Calculated properties

Task: estimate the hybrid DFT (HSE06) result for a Sn–N defect pair (Sn_Si–N_i) in c-elemental silicon (net spin moment: 1 μB for charge 0, 0 μB for charge -1, metastable defect configuration for charge 0) (remark: such barriers missed their lab check, and real ones can be far lower).
Answer: classical barrier to electron trapping by the defect in charge state 0, from configuration-coordinate curves 0.01 eV, nonradiative electron capture barrier in the Marcus approximation, charge state 0 before capture 0.01 eV and Marcus barrier for hole capture in charge state -1 0.77 eV

Q: What does DD-r2SCAN give for Si on Al's site next to a vacancy of N in wurtzite AlN (space group P63mc) (net spin 1 μB at charge +3 and 0 μB at charge +2, in a metastable form at charge +3) (remark: one charge is never the lowest (negative U); the pair isn't bound at some charges; such barriers missed their lab check, and real ones can be far lower)?
A: The classical barrier for hole capture at charge state +2 (configuration-coordinate diagram) is 0.01 eV and the Marcus barrier for hole capture in charge state +2 is 0.01 eV.

Q: What does hybrid DFT (HSE06) give for Mg on Ga's site next to Zn on Ga's site in wurtzite GaN (space group P63mc) (net spin 2 μB at charge 0 and 1 μB at charge -1) (remark: depends on the cell's size; from an extrapolated curve; such barriers missed their lab check, and real ones can be far lower)?
A: The classical barrier for hole capture at charge state -1 (configuration-coordinate diagram) is 0.00 eV.

Q: What does hybrid DFT (HSE06) give for a Si–H defect pair (Si_Hf–H_i) in baddeleyite-type hafnium(IV) oxide (total magnetic moment 1 μB for q = 0 and 0 μB for q = -1) (remark: one charge is never the lowest (negative U); one vibration describes it poorly; such barriers missed their lab check, and real ones can be far lower)?
A: The classical barrier to electron trapping by the defect in charge state 0, from configuration-coordinate curves is 0.18 eV and the nonradiative electron capture barrier in the Marcus approximation, charge state 0 before capture is 0.08 eV.

Q: What does HISS give for a Cu atom occupying a Si lattice site in zinc-blende SiGe (space group F-43m, No. 216) (alloy with ordered site occupancy, spin-only moment 0 μ_B at charge state -1, 1 μ_B at charge state -2) (remark: the spin is unsure; such barriers missed their lab check, and real ones can be far lower)?
A: The classical barrier to electron trapping by the defect in charge state -1, from configuration-coordinate curves is 0.61 eV, the nonradiative electron capture barrier in the Marcus approximation, charge state -1 before capture is 0.49 eV and the Marcus barrier for hole capture in charge state -2 is 1.36 eV.

Task: estimate the HISS result for Pb on Ga's site in beta-Ga2O3 (space group C2/m) (on the Ga site with 6 O neighbours at a mean 2.00 Å, net spin 0 μB at charge +1 and 1 μB at charge 0) (remark: one charge is never the lowest (negative U); from an extrapolated curve; such barriers missed their lab check, and real ones can be far lower).
Answer: classical barrier to electron trapping by the defect in charge state +1, from configuration-coordinate curves 0.00 eV and nonradiative electron capture barrier in the Marcus approximation, charge state +1 before capture 0.01 eV

Task: estimate the HISS result for an As atom occupying an Al lattice site in α-aluminum(III) oxide (space group R-3c, No. 167) (total magnetic moment 1 μB for q = +1 and 0 μB for q = 0) (remark: one charge is never the lowest (negative U); such barriers missed their lab check, and real ones can be far lower).
Answer: classical barrier to electron trapping by the defect in charge state +1, from configuration-coordinate curves 1.64 eV, nonradiative electron capture barrier in the Marcus approximation, charge state +1 before capture 2.09 eV, classical barrier for hole capture at charge state 0 (configuration-coordinate diagram) 1.41 eV and Marcus barrier for hole capture in charge state 0 0.87 eV

Q: What does DFT (r2SCAN) give for a F atom occupying an O lattice site in cubic yttrium sesquioxide (net spin moment: 1 μB for charge 0, 0 μB for charge -1, metastable defect configuration for charge -1) (remark: a lower electronic state was found; one charge would lose its carrier to a band; such barriers missed their lab check, and real ones can be far lower)?
A: The classical barrier to electron trapping by the defect in charge state 0, from configuration-coordinate curves is 0.23 eV and the nonradiative electron capture barrier in the Marcus approximation, charge state 0 before capture is 0.23 eV.

Task: estimate the DFT (r2SCAN) result for B on C's site next to Mg on Si's site in 4H-SiC (space group P63mc) (on the quasi-cubic site of C and the quasi-cubic site of Si, net spin 2 μB at charge +1 and 1 μB at charge 0, in a metastable form at charge 0) (remark: one charge is never the lowest (negative U); from an extrapolated curve; such barriers missed their lab check, and real ones can be far lower).
Answer: classical barrier to electron trapping by the defect in charge state +1, from configuration-coordinate curves 0.08 eV

Q: What does DFT (r2SCAN) give for a Sc–vacancy defect pair (Sc_Hf–V_O) in hafnium zirconate (space group Pc, No. 7) (O site, CN = 2 Hf + 1 Zr, ⟨d⟩ = 2.11 Å, M = 1 μB (q = +2) and 0 μB (q = +1)) (remark: one charge would lose its carrier to a band; the host also self-traps holes; from an extrapolated curve; such barriers missed their lab check, and real ones can be far lower)?
A: The classical barrier for hole capture at charge state +1 (configuration-coordinate diagram) is 0.35 eV and the Marcus barrier for hole capture in charge state +1 is 0.36 eV.

Task: estimate the HISS result for Ti on La's site in hexagonal La2O3 (space group P-3m1) (net spin 1 μB at charge 0 and 0 μB at charge -1, in a metastable form at charge -1) (remark: a lower electronic state was found; from an extrapolated curve; such barriers missed their lab check, and real ones can be far lower).
Answer: classical barrier to electron trapping by the defect in charge state 0, from configuration-coordinate curves 0.16 eV and nonradiative electron capture barrier in the Marcus approximation, charge state 0 before capture 0.18 eV

Q: What does DFT (r2SCAN) give for Ir on Ga's site in zinc-blende GaAs (space group F-43m) (net spin 1 μB at charge +1 and 2 μB at charge 0) (remark: the spin is unsure; from an extrapolated curve; such barriers missed their lab check, and real ones can be far lower)?
A: The classical barrier to electron trapping by the defect in charge state +1, from configuration-coordinate curves is 0.35 eV and the classical barrier for hole capture at charge state 0 (configuration-coordinate diagram) is 0.24 eV.